Simulation summary

With r2SCAN, we obtain for SrMg2In (P4/nmm) a Sr-4d N(E_F) per eV per Sr atom of 0.50, an In-5s N(E_F) per eV per In atom of 0.027 and an In-5p N(E_F) per eV per In atom of 0.85.
With r2SCAN, we obtain for Pd8P2S (C2/m) a Pd-4d N(E_F) per eV per Pd atom of 0.40, a P-3p N(E_F) per eV per P atom of 0.43 and a S-3p N(E_F) per eV per S atom of 0.80.
With r2SCAN, we obtain for SrPd2Au4 (I4/mmm) a Sr-4d N(E_F) per eV per Sr atom of 0.30, a Pd-4d N(E_F) per eV per Pd atom of 0.42 and an Au-5d N(E_F) per eV per Au atom of 0.084.
Calculations on Au8GaSb2 (C2/m) with r2SCAN yield an Au-5d N(E_F) per eV per Au atom of 0.10, a Ga-4s N(E_F) per eV per Ga atom of 0.17, a Ga-4p N(E_F) per eV per Ga atom of 0.36, a Sb-5s N(E_F) per eV per Sb atom of 0.042 and a Sb-5p N(E_F) per eV per Sb atom of 0.65.
Calculations on YMgZnIn (F-43m) with r2SCAN yield an Y-4d N(E_F) per eV per Y atom of 0.44, a Zn-3d N(E_F) per eV per Zn atom of 0.004, an In-5s N(E_F) per eV per In atom of 0.035 and an In-5p N(E_F) per eV per In atom of 0.17.
With r2SCAN, we obtain for NiCu3Al4 (P4/mmm) a Ni-3d N(E_F) per eV per Ni atom of 0.26, a Cu-3d N(E_F) per eV per Cu atom of 0.046 and an Al-3p N(E_F) per eV per Al atom of 0.16.
With r2SCAN, we obtain for Ni2PdCu (P4/mmm) a Ni-3d N(E_F) per eV per Ni atom of 1.01, a Pd-4d N(E_F) per eV per Pd atom of 0.32 and a Cu-3d N(E_F) per eV per Cu atom of 0.20.
With r2SCAN, we obtain for DyCuPb (P63/mmc) a Dy-5d N(E_F) per eV per Dy atom of 0.57, a Cu-3d N(E_F) per eV per Cu atom of 0.079, a Pb-6s N(E_F) per eV per Pb atom of 0.008 and a Pb-6p N(E_F) per eV per Pb atom of 0.14.
With r2SCAN, we obtain for antiperovskite Mn3ZnN (Pm-3m) a Mn-3d N(E_F) per eV per Mn atom of 0.48, a Zn-3d N(E_F) per eV per Zn atom of 0.014 and a N-2p N(E_F) per eV per N atom of 0.077.
With r2SCAN, we obtain for Zr3Ir2Au3 (P-62m) a Zr-4d N(E_F) per eV per Zr atom of 0.76, an Ir-5d N(E_F) per eV per Ir atom of 0.27 and an Au-5d N(E_F) per eV per Au atom of 0.11.
Calculations on CaAg2Zn9 (R-3m) with r2SCAN yield a Ca-3d N(E_F) per eV per Ca atom of 0.42, an Ag-4d N(E_F) per eV per Ag atom of 0.039 and a Zn-3d N(E_F) per eV per Zn atom of 0.005.
Calculations on Y2RuIr (P4/mmm) with r2SCAN yield an Y-4d N(E_F) per eV per Y atom of 0.27, a Ru-4d N(E_F) per eV per Ru atom of 0.43 and an Ir-5d N(E_F) per eV per Ir atom of 0.44.